First-principles data

compound	space group	system	theory	remark	result
shorted capacitor of tetragonal (P42/nmc) ZrO2 (100) between O-ended RuO2(100) electrodes	-	8 cation planes thick, clamped to the polar phase's lattice, pseudocubic indices, fourfold axis in the plane along the polar phase's long axis, rutile RuO2 strained to fit the film, single domain, planes counted from an interface, mean of both sides	r²SCAN+rVV10	not checked against measurements; an electrode reconstructed; an interface reacted	average cation Bader charge in cation layer 1 2.66 e; average cation Bader charge in cation layer 2 2.68 e; average cation Bader charge in cation layer 3 2.68 e; average cation Bader charge in cation layer 4 2.68 e
gaseous Ru(dmae)	-	name: (2-dimethylaminoethoxo)ruthenium	binary-encounter-Bethe (BEB) theory on G0W0 levels//ωB97X-D3(BJ)	not checked against measurements; a ground state's spin is unsure	maximum total ionisation cross section by electron impact 26.5 Å²; electron impact energy at maximum σ_ion 70 eV
amorphous indium-zinc oxide (5:1 In:Zn)	-	nearest metal to an H on metal at interstitial H (charge -1)	HSE06 ΔSCF on r²SCAN geometries	not checked against measurements; a learned potential made the glass; without the cell's charged background, about 0.2 eV higher per unit of positive charge; some sites include a lasting rearrangement of the glass; most sites probably have a lower form	ΔEB(Zn 2p) relative to the Zn average in the defect-free film (mean of 5 sites where the atom is Zn) -0.10 eV; lowest shift in Zn 2p core-electron binding energy (ΔCEBE) among 5 zinc sites, measured from the zinc mean in the defect-free film -0.28 eV; Zn 2p core-level binding energy shift relative to the Zn average in the defect-free film (maximum over 5 sites where the atom is Zn) 0.06 eV
molybdenum monophosphide	#187	W interstitial defect	r2SCAN meta-GGA	not checked against measurements; it pushes an atom of Mo off its site	W defect formation energy (reference: elemental bulk W) 8.09 eV